{"formula": "As₂BaO₁₁V₂", "sg": "#166", "xc": "DFT (PBEsol)", "formation energy [eV/atom]": -1.95}
{"formula": "Rb3LaCl6", "sg": "C2/m", "xc": "r2SCAN meta-GGA", "formation energy [eV/atom]": -2.45}
{"formula": "ordered CaSi₀.₅Ge₀.₅O₃", "sg": "#26", "xc": "DFT (PBEsol)", "formation energy [eV/atom]": -2.68}
{"formula": "BaCaF₆Sr", "sg": "#44", "xc": "GAM", "remark": "doubtful: it includes the strain energy of another functional's geometry", "formation energy [eV/atom]": -3.86}
{"formula": "Ag₃Au₂", "sg": "#166", "xc": "r²SCAN+rVV10", "formation energy [eV/atom]": -0.05}
{"formula": "AsBi₃Cd₄K₂Na₂", "sg": "#107", "xc": "DFT-LDA", "remark": "doubtful: it includes the strain energy of another functional's geometry", "formation energy [eV/atom]": -0.28}
{"formula": "AlFrS₂", "sg": "#15", "xc": "PET-MAD-S 1.6+D3(BJ) (machine-learned potential)", "formation energy [eV/atom]": -1.55}
{"formula": "AuClO₂Sr₂", "sg": "#166", "xc": "r²SCAN+D3(BJ)", "formation energy [eV/atom]": -2.35}